Calculated properties

Formula, Space group, Functional, Result
AgCuHgSe4Si, I-4, HSE06 + SOC, undoped Seebeck coefficient (600 K) -488 μV/K; undoped Seebeck coefficient (900 K) -319 μV/K
potassium hexachlorotechnetate (K2TcCl6), Fm-3m, hybrid DFT (HSE06), electronic permittivity 3.19; refractive index 1.79; birefringence 0.000; reflectance below the gap 0.080; electronic polarisability 23.1 Å³ per formula unit